{"compound": "Sr2LaTa3O11", "space_group": "No. 71", "method": "GW (G0W0@r2SCAN)", "calculated smallest direct band-gap energy E_g,dir [eV]": 5.21, "renormalisation factor Z at the valence-band maximum": 0.76, "quasiparticle weight at the conduction band minimum": 0.81, "bandgap calculated with spin–orbit coupling (SOC) [eV]": 5.09, "calculated smallest same-k valence-to-conduction gap with SOC [eV]": 5.09}
{"compound": "CdCr2Se3S", "space_group": "Imm2", "method": "r2SCAN shifted to the HSE06 gap", "long-wavelength index of refraction": 2.93, "high-frequency relative permittivity": 8.56, "refractive index at 589 nm": 3.65, "static electronic birefringence": 0.008, "birefringence at a wavelength of 589 nm": 0.063, "direct-transition absorption onset at α = 1 × 10⁴ cm⁻¹ [eV]": 1.91}
{"compound": "Zr5Ge3B", "space_group": "No. 193", "method": "r2SCAN meta-GGA", "real part of the dielectric function at 633 nm": 13, "absorptive part ε_2 of the complex permittivity for 633 nm light": 18}
{"compound": "Fe2NiPt", "space_group": "No. 119", "method": "r2SCAN meta-GGA", "Fe spin moment magnitude (with SOC) [μB]": 3.16, "Ni spin moment magnitude (with SOC) [μB]": 0.84, "Pt spin moment magnitude (with SOC) [μB]": 0.44, "net spin magnetic moment including spin–orbit interaction [μB per formula unit]": 7.29}
{"compound": "LaMg2In", "space_group": "No. 123", "method": "r2SCAN meta-GGA", "V_zz(La) [×10²¹ V/m²]": 6.76, "quadrupole asymmetry parameter for lanthanum": 0.00, "absolute value of the nuclear quadrupole coupling constant of lanthanum [MHz]": 33.6, "maximum lanthanum nuclear quadrupole resonance (NQR) frequency [MHz]": 7.21, "V_zz(Mg) [×10²¹ V/m²]": 0.66, "quadrupole asymmetry parameter for magnesium": 0.09}
{"compound": "LaScCu2Sn2", "space_group": "P-3m1", "method": "r2SCAN meta-GGA", "reflectance at 450 nm [%]": 42, "reflectance at 550 nm [%]": 46, "reflectance at 633 nm [%]": 46, "reflectance at 650 nm [%]": 46}
{"compound": "C20H26N4", "space_group": "P-1", "method": "r2SCAN+rVV10", "mean C Bader volume [Å3]": 9.6, "mean H Bader volume [Å3]": 6.7, "mean N Bader volume [Å3]": 12.5}
{"compound": "Y6SbTe3Se2", "space_group": "No. 12", "method": "r2SCAN+rVV10", "distance between the nearest yttrium and selenium atoms [Å]": 2.87, "distance between the nearest yttrium and antimony atoms [Å]": 2.98, "distance between the nearest yttrium and tellurium atoms [Å]": 3.06}
{"compound": "Ti4N", "space_group": "No. 221", "method": "r2SCAN meta-GGA", "calculated E_g [eV]": 0.00}
{"compound": "SrPb2IrO6", "space_group": "No. 14", "method": "r2SCAN meta-GGA", "distance between the nearest iridium and oxygen atoms [Å]": 1.93, "distance between the nearest lead and oxygen atoms [Å]": 2.44, "distance between the nearest strontium and oxygen atoms [Å]": 2.45}
{"compound": "LaBi3Ni4O12", "space_group": "No. 1", "method": "r2SCAN+U shifted to the HSE06 gap", "calculated absorption threshold measured from the band-gap energy [eV]": 0.15, "direct-transition absorption onset at α = 10 × 10⁴ cm⁻¹ [eV]": 1.84, "α_dir(589 nm) [per μm]": 15, "theoretical maximum power conversion efficiency of a 0.5 μm thick solar cell from direct absorption [%]": 24.6}
{"compound": "KTlO", "space_group": "C2/m", "method": "HSE06 hybrid DFT", "calculated E_g [eV]": 1.86}